Calculated properties

Mg on Ga's site with added H near the interface of Al2O3 on GaN(0001), 0.6 Å from the Al$_{2}$O$_{3}$/Ga-face GaN(0001) interface (interface 1), on the GaN side
functional: r2SCAN
remark: one site in one model; shallow levels aren't counted
stable charge across the gap of GaN: 0.00 e

amorphous indium gallium zinc oxide (In:Ga:Zn = 3:1:1 in atomic ratio) with interstitial oxygen, at a site where it rests at charge 0 as a peroxide ion, with O bonded to Zn at 2.00 Å, In at 2.19 Å, In at 2.21 Å, and O bonded to In at 2.33 Å, In at 2.42 Å, Zn at 2.50 Å, In at 2.55 Å, Fermi level at the conduction band minimum, against ½O2
functional: r2SCAN
remark: a learned potential made the glass; not checked against measurements, and a related check on crystals missed; one site in one model; includes a lasting rearrangement of the glass
formation energy (charge -2): -0.21 eV

layered hexagonal (held flat) GaN with Mg on 25% of the cation sites and Mo on 8.33% of the cation sites, stress-free, one quasi-random Ga32Mg12Mo4N48 cell
functional: HSE06 on r2SCAN+rVV10 geometries
remark: not checked against measurements; an electronic state is unsure; a structure has almost no gap, so the k-mesh may be too coarse
energy relative to the wurtzite phase: 268.0 meV per formula unit

zinc-blende GaP, (H$_\text{i}$–N$_\text{P}$) defect complex, charge 0, C3v symmetry, atom: the defect's H, with 1 N as neighbours
functional: r2SCAN
single-atom (Einstein) wavenumber (stiffest axis, with all other atoms held): 2748 cm-1
single-atom (Einstein) wavenumber (middle axis, with all other atoms held): 942 cm-1
single-atom (Einstein) wavenumber (softest axis, with all other atoms held): 941 cm-1

gaseous InH2(OEt), name: ethoxodihydridoindium
functional: binary-encounter-Bethe (BEB) theory on G0W0 levels//ωB97X-D3(BJ)
remark: this method missed its lab check
peak total electron-impact ionization cross section: 13.0 Å²

hydroxylated m-HfO$_{2}$(-111) with 2.3 terminal and 2.3 bridging OH groups per nm², band of the Mo-C stretch of C bonded to Mo and O (mixed with the skeletal bend at C bonded to Mo and O; the lower in wavenumber of 2 such; one mode per cell) at the reacting site after the step Mo(CO)6 → Mo(CO)5* + CO, cell area 1.3 nm²
functional: PBEsol
remark: the product may have lower forms
mean length of the stretching bonds: 2.051 Å

reaction Rh(acac)3(g) + 3/2 chd(g) → Rh(s) + 3 Hacac(g) + 3/2 C6H6(g), Hacac: acetylacetone (enol), acac: acetylacetonate, chd: 1,3-cyclohexadiene
functional: r2SCAN+rVV10//rev-vdW-DF2
remark: this method missed its lab check, putting depositions too far uphill
electronic reaction energy: -0.76 eV
reaction free energy with each gas at 1 bar (200 °C): -2.59 eV
reaction free energy with each gas at 1 bar (300 °C): -2.93 eV
reaction free energy with each gas at 1 bar (400 °C): -3.26 eV

lone Zn ad-atom on Ti(0001)
functional: transition-state theory on RPBE with PBEsol's prefactor
remark: the same calculation in r2SCAN+rVV10 missed its lab check on barriers
rate per path of hopping in the easiest direction (25 °C): 5.3e+10 s⁻¹
rate per path of hopping in the easiest direction (100 °C): 1.1e+11 s⁻¹